Simulation summary

Ti(OtBu)4 adsorbed on hydroxylated α-Al2O3(0001), with 15.3 bridging OH per nm², molecularly adsorbed at 0.73 per nm²
functional: r²SCAN+rVV10
remark: not checked against measurements
ΔE_ads (negative means binding): -1.09 eV